{"compound": "formation of RuH(C6H6)F from Ru(C6H6) and HF by gas-phase oxidative addition", "method": "ωB97X-D3(BJ)", "r_F–H (broken bond, product geometry) [Å]": 2.48, "Mayer bond order of the broken F-H bond in the product": 0.00, "distance between the newly bonded Ru and F atoms in the product [Å]": 1.92, "Mayer bond order of the new Ru-F bond in the product": 0.66, "distance between the newly bonded Ru and H atoms in the product [Å]": 1.60, "Mayer bond order of the new Ru-H bond in the product": 0.93}